Simulation summary

- Li3Zr4Pt4In3Sn (space group R3m): r2SCAN+rVV10 magnetic moment per atom 0.00 Bohr magnetons per atom
- Ge5P12Se5 (space group P21/m): r2SCAN+rVV10 area-normalized exfoliation energy 15.5 meV Å⁻²
- MgSn3Sb3Te (space group Pm-3m): r2SCAN+rVV10 D_calc 6.37 g/cm^3, energy above the convex hull of competing phases 185 meV atom⁻¹, cohesive energy of the solid 2.97 eV per atom, Fermi-level density of states 0.51 per eV per atom
- Li3HfTa2Ir3Ga2Si (space group Imm2): HSE06 computed Eg 1.70 eV
- MgBeSe2 (space group Pna21): r2SCAN+rVV10 magnetic moment per atom 0.00 Bohr magnetons per atom
- chalcopyrite BeGeN2, temperature: 300: r2SCAN lattice thermal conductivity along [001] at 300 K obtained by solving the BTE with r2SCAN force constants 88.18 W/(m·K)
- Mg3N2 (space group Pbcn), bands: hse06, direction: fastest, kelvin: 600, field: 100, length: 50: ensemble Monte Carlo (on r2SCAN's valleys corrected by HSE06) electron peak velocity v_peak at 600 K 2.33 10⁷ cm/s, applied field at 600 K needed to bring electrons to 90% of their highest drift velocity 190 kV/cm, electric field at peak electron drift velocity at 600 K 260 kV/cm, relative decrease in electron velocity between the peak-velocity field and twice that field at 600 K 31 %, electron drift velocity at 100 kV/cm and 600 K 1.29 10⁷ cm/s, electron ⟨E⟩ at 100 kV/cm, 600 K 0.114 eV
- In3S4 (space group Fd-3m): r2SCAN relative spread of the superconducting gap over the Fermi surface (r2SCAN, with any SOC correction) 40 %, defect-free London length λL calculated with r2SCAN, including the spin-orbit correction if any 87 nm, ξ_clean (r²SCAN, incl. spin-orbit coupling correction, if any) 22 nm, λep⟨(ħω)²⟩ in r²SCAN, including any correction for spin–orbit coupling 367 meV², Allen-Dynes logarithmic average frequency ωln (r2SCAN, any SOC correction included) 9.9 meV
- TaSbO4 (space group Pna21): r2SCAN+rVV10 with the gap of HSE06, with independent particles film k at 193 nm 1.45, film n at 193 nm 2.49
- GeAsP (space group Pbam), temperature: 900, bands: hse06, carriers: holes, doping: 19: strained cells' levels (r2SCAN, without spin-orbit coupling) deformation potential constant for holes 3.0 eV
- ordered InSb0.5P0.5 (space group I-42d): r2SCAN+rVV10 enthalpy of formation -0.26 eV per atom
- LaSi2 (space group P6/mmm): r2SCAN atomic volume 21.7 Å³/atom
- SrNiH3 (10-12) (space group P63/mmc), ISPIN = 1: r2SCAN surface energy σ 0.84 J/m²
- Sr4Bi3Br (space group Pm-3m): r2SCAN+rVV10 spectral width of the transparent region above the lowest plasmon frequency 0.00 eV, hyperbolic bandwidth 0.00 eV, CIELAB chroma 10, lightness L* 44, a* (CIE 1976 L*a*b*) -3, b* -9
- AlAs: r2SCAN+rVV10 D_calc 3.72 g/cm^3, energy above the convex hull of competing phases -608 meV atom⁻¹, cohesive energy of the solid 4.01 eV per atom; vs experiment: density = 3.76 g/cm³ (zincblende), cohesive energy = 774 kJ/mol, or 4.01 eV per atom (zincblende, heat of atomization at 298 K, from thermochemical data)
- Fe4CoGa2 (11-20) (space group R-3m): r2SCAN WF 4.67 eV
- I-Cu2WSe4, temperature: 900, bands: hse06, carriers: electrons, doping: 19: AMSET without the carriers' screening of phonons (r2SCAN's bands fitted to HSE06's, with spin-orbit coupling) n-type Seebeck coefficient S (10¹⁹ cm⁻³, 900 K, AMSET) -619 uV/K, (S²σ)_max (n-type, T = 900 K, AMSET) 9.8 μW/(cm K²), peak n-type thermoelectric power factor S²σ at 900 K along the most favorable axis, from AMSET 12.6 μW/(cm K²), thermoelectric power factor (PF) anisotropy ratio, best/worst axis, with electron doping optimised for the best axis (AMSET, T = 900 K) 2.9, peak n-type ZT at 900 K with an assumed lattice thermal conductivity 0.74
- NaBaTiTaO6 (space group R3m): r2SCAN atomic volume 12.6 Å³/atom
- Sc2SbTe (space group R-3m): r2SCAN root mean square Fermi velocity 5.34 10⁵ m/s, Drude plasma frequency for E ∥ a 4.04 eV, b-axis plasma energy ħω_p 4.04 eV, c-axis plasma frequency 3.76 eV
- La2Ni2In (space group P4/mbm): r2SCAN Ep,mid/Ep,max of the three principal plasma energies 0.83, flat-surface solar absorptance 39 %, daylight transmittance at a film thickness of 10 nm 24 %, plasmonic quality factor −ε1/ε2 at 633 nm 0.17, optical reflectance for 633 nm light 58 %, difference in reflectivity between polarization directions at a wavelength of 633 nm 5 points
- CsSnBi (space group Cmc21): HSE06 computed minimum direct band gap 0.40 eV, computed band gap with SOC 0.06 eV
- CuCd2GaS4 (space group Cm): HSE06 with spin-orbit coupling where it matters, over all directions electron effective mass m* 0.20 m0
- GaN: PBEsol, with HSE06's band energies product of the hole mobility and the 3/2 power of the relative DOS effective mass 180 cm²/Vs, in-plane hole mobility (ab plane of a tetragonal, trigonal or hexagonal crystal) 67 cm²/Vs
- Na2YO2 (space group P-3m1), spin-orbit: if heavy: phonons alone in r2SCAN, at 300 K r2SCAN electron-phonon resistivity at 300 K, SOC-corrected where applicable 6.53 μΩ-cm, r2SCAN electron mean free path at 300 K, including any spin-orbit correction 66.5 nm